DFT results

Nb3Mn3C in I41md was studied in r2SCAN, where its heat of formation equals -0.27 eV/atom. zircon-type ZrSiO4 was studied in the RPA on formation and cohesion (on r2SCAN's orbitals) (remark: from hcp Zr), where its E_f (RPA) equals -3.41 eV/atom. In experiments on ZrSiO4 (I41/amd), the formation enthalpy is -2033.4 kJ/mol (zircon, 298 K). Au2O3Se3S in P21/m was studied in r2SCAN+rVV10, where its cell volume per atom equals 18.9 Å^3/atom. Within HSE06+D3, GdIBr in R3m, #160 is found to have an ω of the strongest Raman line (ω > 50 cm⁻¹, HSE06) of 134 cm⁻¹, a HSE06 Raman efficiency of the most intense line above 50 cm⁻¹ of 1613.7 10⁻⁹ per cm and steradian, a HSE06 Raman efficiency summed over all non-longitudinal modes above 50 cm⁻¹ of 2352.7 10⁻⁹ per cm and steradian, an area of the dominant Raman line normalised to that of the whole spectrum, from the HSE06 hybrid functional of 69 % and a highest Γ-point phonon frequency without LO–TO splitting (HSE06) of 187 cm⁻¹.